First-principles data

At the DFT (PBEsol) level, ordered Ba1.5Ca0.5Mg [P4/mmm] shows a bulk modulus of 15 GPa.